| Formula | Symmetry | Functional | Calculated smallest direct gap [eV] |
|---|---|---|---|
| Au3NbS3Se | R3m | DD-PBE0 | 2.007 |
| SbGa₃Se₄Te₂ | #8 | r2SCAN | 1.372 |